DFT results

Crystal  Space group  System  Functional  Result
rhombohedral bismuth selenide  R3̄m  N interstitial (Nᵢ)  r2SCAN+rVV10  Bader charge of the N atom in charge state +2 -1.18 e; Bader charge of the N atom in charge state -1 -1.27 e
InAlP₂  P4̄m2  N interstitial (Nᵢ)  r2SCAN meta-GGA  Bader charge of the N atom in charge state +1 -1.73 e; Bader charge of the N atom in charge state 0 -2.26 e; Bader charge of the N atom in charge state -1 -2.21 e